Within DFT-r2SCAN, CoNiAs (Amm2) is found to have a Bader partial charge averaged over Co sites of 0.38 e, a Bader partial charge averaged over Ni sites of 0.02 e and a Bader partial charge averaged over As sites of -0.40 e.